The Li_Ga-Ti_Ga complex in beta-Ga₂O₃ (charge +1, spin 1, on the Ga site with 4 O at a mean 1.84 Å and the Ga site with 6 O at a mean 2.00 Å, about C1 symmetry, nucleus: O with 3 Ga at 1.85 to 2.01 Å, 3.93 Å from the atom with the most spin) was studied in PBEsol on HSE06 geometries, where its ¹⁷O isotropic hyperfine coupling constant equals -15.4 MHz, its A_dip(¹⁷O) (A∥ = A_iso + 2A_dip) equals -18.5 MHz, its electric quadrupole interaction constant eQV_zz/h of O-17 equals 1.55 MHz and its integrated spin magnetization in the atom's Voronoi volume equals 0.229 electrons. Within r2SCAN on HSE06 geometries, the Cl_O-Mg_Zr complex in baddeleyite (ZrO₂) (charge 0, spin 1/2, on the O site with 3 Zr at a mean 2.09 Å, about C1 symmetry, nucleus: O with 2 Zr at 2.14 to 2.15 Å and 1 Mg at 2.33 Å, with the most spin) (remark: this charge is never the stable one; in a test radical the isotropic part was over 25% off the all-electron value) is found to have a ¹⁷O isotropic hyperfine coupling constant of -87.6 MHz and an A_dip(¹⁷O) (A∥ = A_iso + 2A_dip) of -110 MHz. Within r2SCAN on HSE06 geometries, Li on Zn's site next to W on In's site in InGaZnO4 [P2/m] (Ga and Zn ordered in rows, charge +1, spin 1/2, on the In site with 6 O at a mean 2.19 Å, about C1 symmetry, nucleus: O with 1 W at 2.00 Å, 1 Zn at 2.06 Å and 2 In at 2.22 to 2.24 Å, 2.0 Å from the atom with the most spin) (remark: sensitive to the k-mesh; in a test radical the isotropic part was over 25% off the all-electron value) is found to have a ¹⁷O isotropic hyperfine coupling constant of -9.34 MHz and an A_dip(¹⁷O) (A∥ = A_iso + 2A_dip) of -5.49 MHz. Ir on Ti's site in tetragonal SrTiO3 [I4/mcm] (charge +2, spin 3/2, about C1 symmetry, nucleus: O with 1 Ir at 1.91 Å, 1 Ti at 2.08 Å and 2 Sr at 2.68 to 2.77 Å, 1.91 Å from the atom with the most spin, mean of 2 alike) was studied in PBEsol on HSE06 geometries (remark: some of the distortion may be the host's own), where its ¹⁷O isotropic hyperfine coupling constant equals -1.48 MHz, its A_dip(¹⁷O) (A∥ = A_iso + 2A_dip) equals 4.90 MHz, its electric quadrupole interaction constant eQV_zz/h of O-17 equals -4.55 MHz and its integrated spin magnetization in the atom's Voronoi volume equals 0.197 electrons. The C_Al-Zn_Al complex in α-Al₂O₃ (charge +1, spin 1/2, about C1 symmetry, nucleus: O with 4 Al at 1.87 to 2.02 Å, 2.53 Å from the atom with the most spin) was studied in PBEsol on HSE06 geometries, where its ¹⁷O isotropic hyperfine coupling constant equals -7.98 MHz, its A_dip(¹⁷O) (A∥ = A_iso + 2A_dip) equals -15.9 MHz, its electric quadrupole interaction constant eQV_zz/h of O-17 equals 0.99 MHz and its integrated spin magnetization in the atom's Voronoi volume equals 0.097 electrons. F on O's site next to a vacancy of Zr in ZrSiO4 [I41/amd] (charge 0, spin 1/2, about C1 symmetry, nucleus: O with 1 Si at 1.61 Å and 2 Zr at 2.15 to 2.28 Å, 2.72 Å from the atom with the most spin) was studied in PBEsol on HSE06 geometries (remark: this charge is never the stable one), where its ¹⁷O isotropic hyperfine coupling constant equals -0.62 MHz, its A_dip(¹⁷O) (A∥ = A_iso + 2A_dip) equals -6.90 MHz and its integrated spin magnetization in the atom's Voronoi volume equals 0.041 electrons. Within r2SCAN on HSE06 geometries, the Si_Hf-W_Hf complex in ordered Hf₀.₅Zr₀.₅O₂ [No. 7] (polar orthorhombic phase, Hf and Zr in alternate (001) planes, charge 0, spin 1, about C1 symmetry, nucleus: O with 1 W at 1.97 Å and 2 Zr at 2.01 to 2.11 Å, 1.97 Å from the atom with the most spin) (remark: in a test radical the isotropic part was over 25% off the all-electron value) is found to have a ¹⁷O isotropic hyperfine coupling constant of -1.42 MHz and an A_dip(¹⁷O) (A∥ = A_iso + 2A_dip) of -2.62 MHz. Within r2SCAN on HSE06 geometries, C on O's site next to interstitial Cu in monoclinic HfO2 [P21/c] (charge 0, spin 1/2, on the O site with 4 Hf at a mean 2.20 Å, about C1 symmetry, nucleus: O with 1 Cu at 1.98 Å and 3 Hf at 2.11 to 2.20 Å, 3.04 Å from the atom with the most spin) (remark: in a test radical the isotropic part was over 25% off the all-electron value) is found to have a ¹⁷O isotropic hyperfine coupling constant of -5.35 MHz and an A_dip(¹⁷O) (A∥ = A_iso + 2A_dip) of -3.51 MHz.